First-principles data

DFT-r2SCAN predicts that P substituting for W in amorphous W2C (mean over sites) (remark: not checked against measurements; a learned potential made the glass; only 2 sites gave a value; sites were chosen for an easy hop of the host's atom) has a binding energy to a neighbouring W vacancy (positive if they attract) of -0.75 eV.
PBEsol on r2SCAN geometries predicts that Ta on W's site in amorphous Ni55W45 (mean over sites) (remark: not checked against measurements; a learned potential made the glass; only 1 site gave a value; sites were chosen for an easy hop of the host's atom) has a binding energy to a neighbouring W vacancy (positive if they attract) of 0.08 eV and a barrier to hop into a neighbouring W vacancy of 0.63 eV.
DFT-r2SCAN gives Re substituting for W in amorphous W39Si23N38 (mean over sites) (remark: not checked against measurements; a learned potential made the glass; sites were chosen for an easy hop of the host's atom) a binding energy to a neighbouring W vacancy (positive if they attract) of 0.10 eV, a barrier to hop into a neighbouring W vacancy of 1.32 eV and an activation energy of the vacancy hop relative to W's own (barrier difference less binding) of -0.25 eV.
RPBE on r2SCAN geometries predicts that Ge on W's site in amorphous W4N (mean over sites) (remark: not checked against measurements; a learned potential made the glass; sites were chosen for an easy hop of the host's atom) has a binding energy to a neighbouring W vacancy (positive if they attract) of 0.28 eV, a barrier to hop into a neighbouring W vacancy of 0.38 eV and an activation energy of the vacancy hop relative to W's own (barrier difference less binding) of -0.71 eV.
PBEsol on r2SCAN geometries gives P substituting for W in amorphous Ru46W28N26 (mean over sites) (remark: not checked against measurements; a learned potential made the glass; some hops differ from the host atom's; only 1 site gave a value; sites were chosen for an easy hop of the host's atom) a binding energy to a neighbouring W vacancy (positive if they attract) of 1.24 eV and an activation energy of the vacancy hop relative to W's own (barrier difference less binding) of 0.26 eV.
PBEsol on r2SCAN geometries gives Y on W's site in amorphous Ni55W45 (mean over sites) (remark: not checked against measurements; a learned potential made the glass; only 1 site gave a value; sites were chosen for an easy hop of the host's atom) a binding energy to a neighbouring W vacancy (positive if they attract) of 0.81 eV.
RPBE on r2SCAN geometries predicts that Au on W's site in amorphous W64B20N16 (mean over sites) (remark: not checked against measurements; a learned potential made the glass; only 2 sites gave a value; sites were chosen for an easy hop of the host's atom) has a binding energy to a neighbouring W vacancy (positive if they attract) of 0.69 eV, a barrier to hop into a neighbouring W vacancy of 0.30 eV and an activation energy of the vacancy hop relative to W's own (barrier difference less binding) of -1.05 eV.
PBEsol on r2SCAN geometries predicts that Hf substituting for W in amorphous W2C (mean over sites) (remark: not checked against measurements; a learned potential made the glass; sites were chosen for an easy hop of the host's atom) has a binding energy to a neighbouring W vacancy (positive if they attract) of 0.19 eV, a barrier to hop into a neighbouring W vacancy of 0.46 eV and an activation energy of the vacancy hop relative to W's own (barrier difference less binding) of -0.66 eV.